F6 Rb1 Sb1(11-20) (space group R-3, #148), 3.9 Å film | r2SCAN+D3(BJ)-ATM | surface energy γ: 0.2 J/m2
Al3 As2 P1 (space group Cmc21, #36) | r2SCAN | hole conductivity effective mass (directional harmonic mean): 0.365 m_e
B1 AgCl, substitutional Mg impurity at the Ag site, 1 in 16 | PBE | a: 5.639 angstrom | mean distance between the dopant and its 6 nearest neighbours: 2.547 angstrom | change in cell volume per atom: 1.758 %
LaCuOS (space group P-6m2), (11-20) surface, 6.0 Å film | PBE+U+D3 | EA: 1.6 eV
fcc La (space group Fm-3m, #225), substitutional Cd dopant, 1 in 27 | PBEsol (remark: doubtful) | ΔE_sub: -0.5 eV
1T-TiSe2 (space group P-3m1, #164), freestanding sheet, 1 layer | optB88-vdW | cleavage energy Ecl: 0.4 J/m2
Cu2GaInO4 (space group P-3m1) | PBEsol | formation energy: -1.2 eV per atom
Al2 In1 O6 Sc1 (space group R3, #146) | SevenNet-l3i5 (machine-learned potential) | aggregate shear-wave velocity VS: 4.293 km s⁻¹ | θD from the mean sound velocity: 653.9 K
wurtzite MgTe (space group P63mc, #186), substitutional Ga impurity at the Mg site, 5.56% Ga | PBEsol (remark: doubtful) | total spin moment ms of the cell: 0.498 Bohr magnetons | maximum local spin moment: 0.115 Bohr magnetons
I1 P1 Zn2 (space group R3m, #160), substitutional Si impurity at the P site, 1 in 7 | PBEsol (remark: doubtful: the moment doesn't fit the electron count, so bands are partly filled on this k-mesh) | total spin moment ms of the cell: 0.543 Bohr magnetons | maximum local spin moment: 0.053 Bohr magnetons
Si4CGe3 (space group Amm2), neutral H interstitial, 32-atom cell | PBE (remark: doubtful: the average over energy may be far from the value at the Fermi level itself, and can even change the other way) | average DOS within approximately ±0.4 eV of the Fermi level: 0.141 states/eV per atom
P4 Sr3 (space group Cc, #9), substitutional Ge impurity at the P site (8-fold site), 1 in 16 | SevenNet-0 (machine-learned potential) | ΔE_sub: 0.7 eV
Al1 As1 In2 Sb2(11-20) (space group P3m1, #156), 8.9 Å film | HSEsol | EA: 3.8 eV
CoPtNi (space group P3m1) | SevenNet-l3i5 (machine-learned potential) (remark: without LO-TO splitting) | highest phonon wavenumber at q = 0 (without LO–TO splitting): 294 cm-1
ordered W0.5Mo0.5N (space group P63/mmc, #194) | PBE | a: 2.863 angstrom | length of lattice vector c: 11.48 angstrom
Si1 Ta2(101) (space group I4/mcm, #140), 5.8 Å film | PBE (remark: doubtful: it includes the strain energy of another functional's geometry) | surface energy γ: 2.6 J/m2
Nb1 W1(010) (space group Cmme, #67), 9.1 Å film | PBE | vacuum work function: 4.6 eV
Bi1 Ge2 Sb1 Te5(010) (space group Cm, #8), 9.2 Å film | HSE06 (remark: doubtful: the step to a band edge, which was taken from another method's bands, may not hold here) | calculated band gap Eg: 0.3 eV
In1 La3 N1 (space group P4/mmm, #123), substitutional Bi impurity at the In site, under -1.2% of biaxial strain in the (001) plane, 25% Bi | PBEsol | a: 5.003 angstrom | length of lattice vector c: 5.089 angstrom | mean distance between the dopant and its 12 nearest neighbours: 3.564 angstrom | change in cell volume per atom: -0.125 %
ScAlCl6 (space group R-3), Hg substituting for Al, 1 in 4 | r2SCAN | total spin moment ms of the cell: 1 Bohr magnetons | maximum local spin moment: 0.080 Bohr magnetons
NaCl, (001) film, about 14 Å thick | PBE | EA: 1.6 eV
Hf1 N1 Ti1(010) (space group Cmmm, #65), 11.2 Å film | PBE | vacuum work function: 3.5 eV
K1 Ni1 P1 S4 (space group P42/mnm, #136), neutral vacancy on the K sublattice, 28-atom cell, from the pure elements | PET-OMat-S (machine-learned potential) | E_f: 2.7 eV
wurtzite GaP(10-10) (space group P63mc, #186), 13.3 Å film | PBEsol | E_vac − E_VBM: 5.2 eV; vs experiment: GaP (F-43m): ionisation energy 5.86 eV
Al1 As1, neutral vacancy on the Al sublattice, 32-atom cell, Al-rich | PBEsol | E_f: 4.2 eV
wolframite-type MgWO4 (space group P2/c), (010) surface, 5.8 Å film | PBE | EA: 3.2 eV
alpha-quartz SiO2 (space group P3121), (0001) surface, 9.2 Å film | MACE-MPA-0 (machine-learned potential) | surface energy γ: 2.2 J/m2; vs experiment: SiO2 (quartz, P3121): mean surface energy 0.78 J/m² (powder)
K2TaNbS6 (space group Pm) | PBEsol | mixing enthalpy with respect to R3m KNbS3 and R3m KTaS3: -0.282 meV/atom
Bi1 Na1 Se1 Te1 (space group P3m1, #156), substitutional Co impurity at the Na site (5-fold site), 1 in 8 | HSE06 | total spin moment ms of the cell: 2 Bohr magnetons | maximum local spin moment: 2.409 Bohr magnetons
ordered PbSe0.5Te0.5(11-20) (space group R-3m, #166), 8.9 Å film | PBE (remark: doubtful: it includes the strain energy of another functional's geometry) | surface energy γ: 0.2 J/m2
Bi1 Na3(110) (space group Fm-3m, #225), 8.1 Å film | PBEsol | mean nearest-neighbor separation: 3.165 angstrom | film thickness (nucleus to nucleus): 5.760 angstrom | shortest interatomic contact: 3.108 angstrom
AuCu2I3 (space group P3m1), neutral Cu vacancy (site 2 of 4), 36-atom cell, from the pure elements | PBEsol | E_f: -0.2 eV